Calculated properties

MoHgB (Imma) by DFT-r2SCAN → net moment 0.00 μB/atom
cubic SrAcAlTiO$_6$ (F$\bar{4}$3m) by DFT-r2SCAN → net moment 0.00 μB/atom
orthorhombic Ni$_3$ZnGaAl (Amm2) by DFT-r2SCAN → net moment 0.00 μB/atom
orthorhombic Co$_5$Pt$_4$ (Cmcm) by DFT-r2SCAN → net moment 1.27 μB/atom
rhombohedral Ti$_8$Ga$_2$C$_4$Bi$_3$ (R3) by DFT-r2SCAN → net moment 0.00 μB/atom
tetragonal Fe$_2$Ni$_3$Al (P4/mmm) by DFT-r2SCAN → net moment 1.22 μB/atom
K2BeF4 (Pnma) by DFT-r2SCAN → net moment 0.00 μB/atom
Bi7Se11 (P3m1) by r²SCAN+rVV10 → net moment 0.00 μB/atom